{"formula": "ordered Hf0.5Zr0.5O2", "sg": "No. 88", "case": "neutral V_Zr, 24-atom supercell, referenced to the pure elements", "xc": "revPBE", "formation energy E_f [eV]": 13.47}
{"formula": "AlN (aluminium nitride)", "sg": "No. 216", "case": "neutral V_Al, 54-site supercell, μ_Al at the Al-rich limit", "xc": "DFT-PBE", "formation energy E_f [eV]": 8.83}
{"formula": "PbGeSi4", "sg": "No. 156", "case": "neutral V_Si (site 2 of 4), 24-atom supercell, referenced to the pure elements", "xc": "DFT-PBE", "formation energy E_f [eV]": -0.03}
{"formula": "ScNbC2", "sg": "No. 166", "case": "neutral V_Nb, in-plane biaxial strain of -0.5%, (0001) orientation (pseudocubic {111}), 28-atom simulation cell, elemental phases as reference", "xc": "DFT-PBE", "formation energy E_f [eV]": 9.06}
{"formula": "CoNiSi4", "sg": "No. 166", "case": "neutral V_Ni, 24-atom supercell, referenced to the pure elements", "xc": "SevenNet-0 (machine-learned potential)", "formation energy E_f [eV]": 1.98}
{"formula": "GaAl2As3", "sg": "No. 156", "case": "neutral V_As (next to 3 Al and 1 Ga), 24-atom supercell, referenced to the pure elements", "xc": "DFT-r2SCAN", "formation energy E_f [eV]": 4.24}
{"formula": "Hf2TaNbN4", "sg": "No. 156", "case": "neutral V_Nb, 32-atom supercell, referenced to the pure elements", "xc": "DFT-PBE", "formation energy E_f [eV]": 2.17}
{"formula": "L21 MnRh2Ti", "case": "neutral Mn_Rh, 32-atom supercell, referenced to the pure elements", "xc": "DFT-PBEsol", "formation energy E_f [eV]": 1.24}
{"formula": "ordered Cs0.75Rb0.25Cl", "sg": "No. 65", "case": "neutral Cs_Rb, 32-atom supercell, referenced to the pure elements", "xc": "DFT (LDA)", "remark": "doubtful: it includes the strain energy of another functional's geometry", "formation energy E_f [eV]": -0.26}
{"formula": "ordered MoSe0.5Te1.5", "sg": "No. 156", "case": "neutral V_Se, 24-atom supercell, referenced to the pure elements", "xc": "MACE-MPA-0 (machine-learned potential)", "remark": "doubtful: it includes the strain energy of another functional's geometry", "formation energy E_f [eV]": 2.84}
{"formula": "ordered Ga0.5Al0.5As", "sg": "No. 160", "case": "neutral V_Al (site 1 of 2), 32-atom supercell, referenced to the pure elements", "xc": "PET-OMat-S (machine-learned potential)", "formation energy E_f [eV]": 3.52}
{"formula": "BaTiO3", "sg": "Amm2", "case": "neutral O interstitial, under +2.4% of biaxial strain in the (001) plane, 30-atom cell, from the pure elements", "xc": "DFT (LDA)", "formation energy E_f [eV]": 1.38}